{"formula": "β-Ga₂O₃(100) slab in vacuum (6 cation layers, bulk space group C2/m)", "case": "subsurface-doped with 1 In for Ga per 35 Å² cell (second cation layer), 2×1, clean, cell for indices 12.2 × 3.0 × 5.8 Å", "xc": "r²SCAN+rVV10", "remark": "not checked against measurements", "avg. effective CN of In": 5.9, "⟨d_bond⟩ of In [angstrom]": 2.126, "avg. In partial charge (Bader) [e]": 1.99, "bond-vector change averaged over bonds far from the dopants [angstrom]": 0.00}